Formula & Space group & System & Functional & Result \\
\hline
La$_{2}$FeS$_{4}$ & P2$_{1}$/c, #14 & - & r2SCAN+rVV10 & magnetic moment per atom 0.00 μB per atom \\
Ba2Ni2O5 & I41/amd & - & r2SCAN & bulk elastic modulus 89 GPa \\
MgAlGeN$_{3}$ & P2$_{1}$, #4 & compare: mixture & BEEF-vdW against the same mixture relaxed again & BEEF-vdW energy relative to the mixture of competing phases 5 meV per atom \\
InZrSbO$_{6}$ & P$\bar{1}$, #2 & - & r2SCAN+rVV10 & magnetic moment per atom 0.00 μB per atom \\